Simulation summary

DFT-HSE06 gives Ir2Si (space group Fm-3m) a density of states within about 0.2 eV of the Fermi level of 0.607 states/eV per atom and a mean Fermi velocity of 8.170 10⁵ m/s.
rMS-RPBEl predicts that InCuSe2 (space group P-4m2, tetragonal) has a formation energy of -0.35 eV per atom. Experimentally, InCuSe2 (I-42d) has a formation enthalpy of -200 kJ/mol.
DFT-PBEsol predicts that MgCd5Se3Te3 (space group P3m1, trigonal) has a calculated band gap of 0.24 eV.
vdW-DF-cx gives CaPdAl6 (space group P4/mmm) (-0.8% biaxial strain in the (001) plane) a volume of 19.1 Å³ per atom.
DFT-r2SCAN predicts that GaRuMg (space group Pmmm, orthorhombic) (+2.4% (100) biaxial strain) has a longest distance from Ru to its first shell of neighbours of 2.888 Å and a strain normal to the (100) plane of -2.113 %.
DFT-PBEsol predicts that AlPdPt2 (space group Fmmm, orthorhombic) has an elastic Debye temperature of 298.3 K.
WC gives NbIrPb (space group F-43m) an electron effective mass of 0.24 electron masses.
PET-OMat-S (machine-learned potential) predicts that Al7As5Sb2 (space group R3m) (at 3 GPa) (remark: without LO-TO splitting) has a highest zone-center phonon of 385 cm⁻¹.
PET-MAD-S 1.6 (machine-learned potential) gives Al2GaNP2 (space group Cm, monoclinic) a volume of 16.5 Å³ per atom.
r2SCAN+SOC gives Lu3Pd6Ag2Au (space group C2/m) a volume of 17.2 Å³ per atom.
DFT-r2SCAN predicts that GaAl3P2As2 (space group Amm2) has a lowest optical phonon at the zone centre (negative if imaginary) of 81.69 cm⁻¹, a mean lattice thermal conductivity at 300 K of 43.87 W/(m K) and a mean lattice thermal conductivity at 300 K with a single isotope of each element of 44.62 W/(m K).
r2SCAN+D3(BJ)-ATM gives TiZrS4Br4 (space group C2, monoclinic) (remark: doubtful) an electron effective mass of 3.15 electron masses.
N12 gives AlZnPdRh (space group P4mm, tetragonal) (pressurized to 3 GPa) (remark: without LO-TO splitting) a highest zone-center phonon of 316 cm⁻¹.
DFT-r2SCAN gives Ni3Rh5Ir (space group P31m, trigonal) (remark: without LO-TO splitting) a highest zone-center phonon of 264 cm⁻¹.
HSEsol predicts that CuAu-I-type MnPt has a magnetic moment of 0.00 μB per atom.
MS2 gives InIrZrMg (space group F-43m, cubic) (uniaxially strained by +3% along [110]) an energy relative to the unstrained cell of 7.055 meV/atom and a uniaxial stress, positive in tension of 4.369 GPa.